First-principles data

Ba6AsP2Cl3 [C2/m]
functional: r2SCAN+rVV10
electrons per atom (filled shells, P 3p): 5.0
band centre from the valence band top (filled shells, P 3p): -0.38 eV
electrons per atom (filled shells, Cl 3p): 5.8
band centre from the valence band top (filled shells, Cl 3p): -4.62 eV

PtPd4Cr [Pmmm]
functional: r²SCAN
sizes of spin moments (with spin-orbit coupling, Cr): 3.26 μB

Rh6CoFe [P4/mmm]
functional: r²SCAN
site moments (Fe): 3.39 μB
site moments (Co): 2.32 μB

Cs3AcAs2O8 [P-3m1]
functional: r²SCAN
field gradient Vzz (Ac): 6.08 ×10²¹ V/m²
field gradient's asymmetry (Ac): 0.00
field gradient Vzz (As): -5.83 ×10²¹ V/m²
field gradient's asymmetry (As): 0.00
quadrupole coupling size (As): 43.9 MHz
highest NQR line (As): 21.9 MHz